DFT (LDA) gives the (010) surface of Si4CGe3 [Cm] (3.7 Å film) a γ_surf of 0.93 J/m2.
DFT-PBE predicts that the (010) surface of orthorhombic TiPtGe2 [Pmc21] (thickness t = 12.9 Å) has a γ_surf of 1.25 J/m2.
DFT-PBEsol predicts that the (100) surface of orthorhombic NaBiSSe [Pmn21] (thickness t = 4.2 Å) (remark: doubtful: it includes the strain energy of another functional's geometry) has a γ_surf of 0.32 J/m2.
Experimentally, Ni (Fm-3m) has a mean surface energy of 1.9 J/m² (at high temperature, weighted wire creep). DFT (LDA) gives the (111) surface of fcc Ni (thickness t = 10.2 Å) (remark: doubtful: it includes the strain energy of another functional's geometry) a γ_surf of 2.49 J/m2.
DFT (r2SCAN) gives the (001) surface of Ir2Al9 [P21/c] (4.4 Å film) (remark: doubtful: it includes the strain energy of another functional's geometry) a γ_surf of 1.70 J/m2.
DFT (r2SCAN) predicts that the (100) surface of orthorhombic Mg2SnO4 [Pbam] (thickness t = 10.4 Å) has a γ_surf of 1.78 J/m2.
SevenNet-0 (machine-learned potential) predicts that the (010) surface of monoclinic LiSbSe2 [Cm] (thickness t = 8.6 Å) (remark: doubtful) has a γ_surf of 0.11 J/m2.
DFT-PBEsol gives the (100) surface of ZrNiGe2 [Pmn21] (7.9 Å film) (remark: doubtful: it includes the strain energy of another functional's geometry) a γ_surf of 1.47 J/m2.
DFT (r2SCAN) gives the (10-10) surface of trigonal ZrTa2C3 [P-3m1] (thickness t = 11.0 Å) a γ_surf of 3.74 J/m2.
SevenNet-0 (machine-learned potential) predicts that the (101) surface of tetragonal CoNiSi4 [P4/mmm] (thickness t = 9.2 Å) has a γ_surf of 0.89 J/m2.
PW91 predicts that the (10-10) surface of hexagonal HfSi [P63/mmc] (thickness t = 12.8 Å) has a γ_surf of 1.39 J/m2.
DFT-PBE gives the (11-20) surface of AgAl [R-3m] (8.7 Å film) (remark: doubtful: it includes the strain energy of another functional's geometry) a γ_surf of 0.80 J/m2.
r²SCAN+rVV10 gives the (010) surface of monoclinic PtNiGe2 [P21/m] (thickness t = 5.5 Å) (remark: doubtful: it includes the strain energy of another functional's geometry) a γ_surf of 1.63 J/m2.
DFT (LDA) predicts that the (110) surface of orthorhombic ordered Hf0.5Ti0.5O2 [Pmc21] (thickness t = 3.6 Å) (remark: doubtful: it includes the strain energy of another functional's geometry) has a γ_surf of 0.57 J/m2.
DFT (r2SCAN) gives the (001) surface of monoclinic WIrO4 [P21/c] (thickness t = 5.2 Å) (remark: doubtful: it includes the strain energy of another functional's geometry) a γ_surf of 0.92 J/m2.
Experiment gives the (110) surface of ZnSe (F-43m) a surface energy of 0.6 J/m² ((110) face, fracture energy, fracture experiments). SevenNet-l3i5 (machine-learned potential) predicts that the (110) surface of zinc-blende ZnSe (thickness t = 8.0 Å) has a γ_surf of 0.36 J/m2.
SevenNet-0 (machine-learned potential) gives the (110) surface of half-Heusler ScPdSb [F-43m] (8.9 Å film) a γ_surf of 0.94 J/m2.
PBEsol+D3(BJ) predicts that the (100) surface of orthorhombic Ga3NAs2 [Imm2] (thickness t = 7.6 Å) (remark: doubtful: it includes the strain energy of another functional's geometry) has a γ_surf of 0.93 J/m2.
SevenNet-0 (machine-learned potential) predicts that the (100) surface of orthorhombic PtPdSi2 [Pmn21] (thickness t = 3.5 Å) has a γ_surf of 1.07 J/m2.
DFT-PBEsol predicts that the (110) surface of orthorhombic BC2N [P2221] (thickness t = 12.8 Å) has a γ_surf of 3.41 J/m2.
DFT (r2SCAN) predicts that the (110) surface of zinc-blende CdSe [F-43m] (thickness t = 11.0 Å) (remark: doubtful: it includes the strain energy of another functional's geometry) has a γ_surf of 0.36 J/m2.
DFT-PBEsol predicts that the (010) surface of monoclinic BaSeO3 [P21/m] (thickness t = 11.3 Å) has a γ_surf of 0.48 J/m2.
PBE+D3 gives the (110) surface of xenotime-type LuPO4 (thickness t = 9.6 Å) (remark: doubtful: it includes the strain energy of another functional's geometry) a γ_surf of 1.27 J/m2.
DFT-PBEsol gives the (001) surface of rock-salt GeC [Fm-3m] (thickness t = 19.5 Å) a γ_surf of 0.88 J/m2.
SevenNet-0 (machine-learned potential) predicts that the (10-11) surface of BaCd2P2 [P-3m1] (3.4 Å film) has a γ_surf of 0.38 J/m2.
DFT-PBEsol predicts that the (100) surface of orthorhombic InGa2PAs2 [Imm2] (thickness t = 6.1 Å) has a γ_surf of 0.72 J/m2.
DFT-PBEsol predicts that the (010) surface of SiGe2N4 [P21/m] (4.5 Å film) has a γ_surf of 2.47 J/m2.
r²SCAN+SOC predicts that the (11-20) surface of anti-CdI2-type Ag2F (thickness t = 7.6 Å) (remark: doubtful: it includes the strain energy of another functional's geometry) has a γ_surf of 0.78 J/m2.
DFT-PBEsol gives the (110) surface of Hf4NbC5 [I4/mmm] (4.6 Å film) a γ_surf of 2.06 J/m2.
r²SCAN+D4 gives the (100) surface of Ga5NP3As [Imm2] (7.5 Å film) a γ_surf of 0.95 J/m2.
EAM (force field) predicts that the (010) surface of orthorhombic TiMo [Cmmm] (thickness t = 18.4 Å) has a γ_surf of 1.76 J/m2.
PET-OMat-S (machine-learned potential) predicts that the (100) surface of tetragonal YC2 (thickness t = 9.1 Å) has a γ_surf of 1.14 J/m2.